Simulation summary

r2SCAN gives Cs2B12H12 (cesium dodecaborate) (Fm-3) (300 K) a frequency below which heat is carried (50%) of 23 cm-1 and a frequency below which heat is carried (90%) of 51 cm-1.

r2SCAN+U gives VCrMgO4 (Imma) a nearest neighbours (Mg–O) of 1.97 Å, a nearest neighbours (Cr–O) of 2.00 Å and a nearest neighbours (V–O) of 2.01 Å.

r2SCAN predicts that NbTmSr2O6 (Imm2) (remark: has imaginary modes; without LO-TO splitting) has a highest zone-center phonon of 858 cm⁻¹.

r2SCAN with spin–orbit coupling predicts that electrons in the conduction band of Bi2OF4 (C2/c) has a Seebeck coefficient at 600 K (doping 1e+18 per cm³) of -704 μV/K, a Seebeck coefficient at 600 K (doping 1e+19 per cm³) of -506 μV/K, a Seebeck coefficient at 600 K (doping 1e+20 per cm³) of -309 μV/K and a Seebeck coefficient at 600 K (doping 1e+21 per cm³) of -121 μV/K.

r2SCAN gives SrCd2P2 (P-3m1) an isochoric specific heat at 298 K of 0.314 J/(g K).

r2SCAN+rVV10 predicts that wurtzite zinc telluride (P6_3mc) has a rms displacement at 298 K (Zn, c) of 0.120 Å, a rms displacement at 298 K (Zn, perpendicular to c) of 0.123 Å, a rms displacement at 298 K (Te, c) of 0.101 Å and a rms displacement at 298 K (Te, perpendicular to c) of 0.106 Å.

r2SCAN with spin–orbit coupling gives SbAsS3 (Pnma) a undoped Seebeck coefficient with scattering by density of states (900 K) of -701 μV/K.

r2SCAN gives NiSi3P4 (I-42m) (600 K) a frequency below which heat is carried (50%) of 83 cm-1 and a frequency below which heat is carried (90%) of 189 cm-1.

r2SCAN and r2SCAN+rVV10 gives GaInZnSe4 (I-4) a highest polar longitudinal frequency of 270 cm-1.

r2SCAN gives Co7W (P-6m2) (600 K) a median free path (heat carriers) of 6.9 nm, a median speed (heat carriers) of 2.5 km/s and a median lifetime (heat carriers) of 2.9 ps.

r2SCAN+rVV10 gives Sb2S3 (antimony trisulfide) (C2/m) (300 K) a frequency below which heat is carried (50%) of 35 cm-1 and a frequency below which heat is carried (90%) of 100 cm-1.

r2SCAN predicts that Sn2PtRuNb2 (I-42d) has a strongest infrared line of 235 cm-1, a strongest infrared line's intensity of 1043 km/mol, a total infrared intensity of 3402 km/mol and a highest polar longitudinal frequency of 267 cm-1.